Computed values

Within r²SCAN+rVV10, monoclinic C₁₃H₉BrOS (space group P2₁, no. 4) is found to have a formation energy from the elements of -0.01 eV atom⁻¹.